DFT results

r2SCAN gives an In atom (with a share of the trapped electrons; neighbours O at 2.14, 2.28, 2.29, 2.37 and 2.50 Å; nearest metal Zn at 2.75 Å; 2.65 Å from the defect) at interstitial H (charge -1; as a hydroxyl; nearest metals Zn at 2.4 Å, Ga at 2.4 Å, Ga at 2.5 Å, In at 2.7 Å and Zn at 2.7 Å) in amorphous phase of InGaZnO4 (270 K/ps quench) (remark: a learned potential made the glass; the structure isn't a minimum in HSE06; it may ionize in a larger cell; metals trap two of the electrons, and in HSE06 such forms are almost never as stable as charge +1) a change in atomic-sphere s occupancy Δns (same atom, with the defect minus without) of 0.17.